4H-polytype SiC(0001) otherwise covered by H, reaction B(CH3)3(g) → B(CH3)2* + CH3* (dissociative adsorption) at two neighbouring top atoms (bare Si and bare Si), 0.98 nm² cell; HSE06-D3(BJ)//r2SCAN+rVV10 (remark: r2SCAN+rVV10 missed its lab check on barriers; a spin crossing wasn't calculated); activation barrier (from the adsorbed state): 0.10 eV; reverse barrier: 1.96 eV; overall barrier (largest rise from any state to a later one): 0.10 eV
α-cristobalite SiO2(101) surface with 4.9 single silanols/nm², etch step (*O)2SiF2 + H2O(g) + H2O(g) → (*O)SiF2(OH) + *OH + H2O(g) (H2O breaking the Si-O back bond, with a second H2O as the proton's relay; once the site has reacted with 1 HF), 1.63 nm² cell; r2SCAN+rVV10 (remark: this method missed its lab check on barriers; a higher saddle may lie on the way; the saddle covers only a later part of the step; the saddle covers only part of the step); activation barrier (from the adsorbed state): 0.86 eV; transition-state energy (relative to the separated reactants): -0.59 eV; reverse barrier (from the adsorbed products): 0.29 eV; overall barrier (largest rise from any state to a later one, desorption included): 1.19 eV